| Formula | Space group | System | Method | Energy relative to the unstrained cell [meV/atom] | Mean in-plane stress, positive in tension [GPa] |
|---|---|---|---|---|---|
| Ga2TeSe | R3m | -1.5% biaxial strain in the (0001) plane | PBEsol+D3 | 3.774 | -1.486 |